Simulation summary

[GGA-PBEsol] Ca2In4O7N (P1, no. 1), intermediate pair configuration: net spin magnetisation per cell = 2 Bohr magnetons, largest local spin magnetic moment μ_spin = 0.653 Bohr magnetons, pair association energy (negative favors association) = -0.032 eV
[HSE] biphosphammite (H6PNO4), Ge atom occupying a P lattice site, sublattice concentration 1/4: net spin magnetisation per cell = 1 Bohr magnetons
[DD-RSH-CAM] Cs4CdZnPb2 (C2/m, no. 12), Au atom occupying a Cd lattice site, sublattice concentration 1/4: net spin magnetisation per cell = 1 Bohr magnetons, largest local spin magnetic moment μ_spin = 0.107 Bohr magnetons
[PBEsol+D3(BJ)] MgB2F8 (C2/m, no. 12), neutral F-site vacancy (site 1 of 3), simulation box of 33 atoms: net spin magnetisation per cell = 1 Bohr magnetons, largest local spin magnetic moment μ_spin = 0.271 Bohr magnetons
[r²SCAN] Zn2Si3O8 (C2/m), neutral Zn vacancy, 26-atom cell (remark: doubtful): net spin magnetisation per cell = 2 Bohr magnetons
[r²SCAN] NiRe2O8 (P-3m1), W substituting for Re, 1 in 6: net spin magnetisation per cell = 7 Bohr magnetons, largest local spin magnetic moment μ_spin = 1.821 Bohr magnetons
[PBEsol+SOC] rock-salt MgSe (Fm-3m, no. 225), vanadium atom occupying a Mg lattice site, sublattice concentration 1/16: net spin magnetisation per cell = 3 Bohr magnetons, largest local spin magnetic moment μ_spin = 2.553 Bohr magnetons, maximum absolute local orbital moment = 0.022 Bohr magnetons
[r²SCAN] wolframite-type MgWO4 (P2/c, no. 13), Co atom occupying a W lattice site, 25% Co doping: net spin magnetisation per cell = 3 Bohr magnetons, largest local spin magnetic moment μ_spin = 1.408 Bohr magnetons